Calculated properties

Calculations on the reaction Ru(EtCp)(dmpd)* → Ru(EtCp)* + dmpd* on Ru(0001) precovered with 0.6 (EtCp) per nm² (1.59 nm² cell, dmpd: 2,4-dimethylpentadienyl) with harmonic transition-state theory on r2SCAN+rVV10//rev-vdW-DF2 (remark: the same calculation in rev-vdW-DF2 missed its lab check on clean surfaces' barriers; any barrier to entering the layer is left out; only an estimate, as no saddle converged; may be too fast, as any rise to the separated fragments isn't counted) yield a log10 of the reactive uptake coefficient at 300 °C, excluding site blocking by the layer of 0.0.

With harmonic transition-state theory on optB88-vdW//rev-vdW-DF2, we obtain for MoOCl₄* → MoOCl₃* + Cl* on Mo(321) already carrying 10.8 × 10¹⁴ O adatoms/cm² (supercell area of 1.11 nm²) (remark: the same calculation in rev-vdW-DF2 missed its lab check on clean surfaces' barriers; the barrier may be too high, as the path starts above the reactants' lowest state; the layer rearranges into a higher form than its reference, and a lower one may exist; may be too fast, as any rise to the separated fragments isn't counted) a log10 of the reactive uptake coefficient at 300 °C, excluding site blocking by the layer of 0.0.

With harmonic transition-state theory on r2SCAN+rVV10//rev-vdW-DF2, we obtain for HCOOH* → HCOO* + H* on Rh(111) precovered with 6.0 CO/nm² (supercell area of 1.01 nm²) (remark: the same calculation in rev-vdW-DF2 missed its lab check on clean surfaces' barriers; any barrier to entering the layer is left out; the slab's lower magnetic state isn't used) a log10 of the reactive uptake coefficient at 300 °C, excluding site blocking by the layer of 0.0.